When Sr2LaAlO5 [No. 57] is calculated with HSE, the ΔH_f is -3.13 eV atom⁻¹.
When Ti2C [No. 186] (spin-restricted) is calculated with r²SCAN, the ΔH_f is -0.71 eV atom⁻¹.
We ran r2SCANh on Rb31RaAcTi7O32 [No. 1] and found that its ΔH_f is -2.19 eV atom⁻¹.
We ran r2SCAN+rVV10 on CuAlTe2 [No. 29] and found that its ΔH_f is -0.32 eV atom⁻¹.
When NaLi2VO4 [I-42m] is calculated with r2SCAN+U, the ΔH_f is -2.42 eV atom⁻¹.
We ran r2SCAN+rVV10 on CdZnIn4Se8 [No. 216] and found that its ΔH_f is -0.70 eV atom⁻¹.
When LaSI [No. 61] is calculated with r²SCAN, the ΔH_f is -2.21 eV atom⁻¹.
When In5Os(BO3)6 [No. 147] is calculated with r²SCAN, the ΔH_f is -2.15 eV atom⁻¹.